Computed values

With PBEsol (partly with r2SCAN force constants) + T-matrix, we obtain for K on C's site in 4H-SiC in P63mc (4H polytype, hexagonal (h) C site, charge +1, 2 unpaired electrons) (remark: not checked against measurements; the defect's scattering is probably a little low; a charged defect's resonance can depend on the cell's size; leaves out scattering by the defect's spin or reorientation; from a small supercell, whose images affect the defect strongly; sensitive to a small gap between the defect's levels) a lowest resonant phonon-scattering frequency (sharp or broad, from the scattering phase shifts) of 2.9 THz.